r²SCAN+rVV10 predicts that an isolated slab with 2 metal-atom layers built from bulk ferroelectric Pca21 Hf₀.₅Zr₀.₅O₂ in the (001) orientation (c-axis bulk polarization, alternating hafnium and zirconium planes, uncovered surfaces, face polarity assigned as cut) (remark: not checked against measurements; the film left that phase as it relaxed, and what it became depends on the search) has a ⟨d_bond⟩ in cation layer 1 from the P+ face of 2.031 Å and a ⟨d_bond⟩ in cation layer 2 from the P+ face of 2.031 Å.
r²SCAN+rVV10 predicts that an isolated slab with 6 metal-atom layers built from bulk P42/nmc ZrO₂ in the (110) orientation (both surfaces with 1 × (2 F in place of one O) per 26 Å² cell each, indexed to a 3.6 Å × 3.6 Å × 5.2 Å cell) (remark: not checked against measurements; it may have no barrier to the lower form; only metastable) has an average bond distance in metal layer 1 counting from the face with the higher vacuum energy of 2.103 Å, an average bond distance in metal layer 2 counting from the face with the higher vacuum energy of 2.169 Å, an average bond distance in metal layer 3 counting from the face with the higher vacuum energy of 2.154 Å, an average bond distance in metal layer 4 counting from the face with the higher vacuum energy of 2.155 Å, an average bond distance in metal layer 5 counting from the face with the higher vacuum energy of 2.174 Å and an average bond distance in metal layer 6 counting from the face with the higher vacuum energy of 2.108 Å.
r²SCAN+rVV10 gives an unsupported (100) nanosheet comprising 6 cationic layers of c-HfO₂ (Fm-3m) (unpassivated, symmetry enforced) (remark: not checked against measurements; keeps its phase only while its symmetry is held) an average nearest-neighbour bond length in cation plane 1 counted inwards from the surface (mean of upper and lower faces) of 2.050 Å, an average nearest-neighbour bond length in cation plane 2 counted inwards from the surface (mean of upper and lower faces) of 2.176 Å and an average nearest-neighbour bond length in cation plane 3 counted inwards from the surface (mean of upper and lower faces) of 2.178 Å.